First-principles data

r2SCAN shifted to the HSE06 gap predicts that KInAs2O7 (space group P-1) has an onset of direct absorption at 1 per μm of 5.14 eV, a computed onset above band gap of 0.35 eV, an onset of direct absorption at 10 per μm of 6.07 eV, a direct absorption at 589 nm of 0.00 per μm and an efficiency of an ideal solar cell 0.5 μm thick by direct absorption of 0.0 %.
DFT (r2SCAN) predicts that La2Pd4AlSi3 (space group P-4m2) has a bulk modulus of 125 GPa.
DFT (r2SCAN) gives YbP2N4 (space group Cc) a mean electron mass of 1.00 electron masses.
DFT (r2SCAN) gives Zr2TaZn (space group P4/mmm) an electrons per atom (filled shells, Zr 4d) of 3.3, a band centre from the Fermi level (filled shells, Zr 4d) of -1.47 eV, an electrons per atom (filled shells, Ta 5d) of 4.1, a band centre from the Fermi level (filled shells, Ta 5d) of -1.28 eV, an electrons per atom (filled shells, Zn 3d) of 9.9 and a band centre from the Fermi level (filled shells, Zn 3d) of -7.13 eV.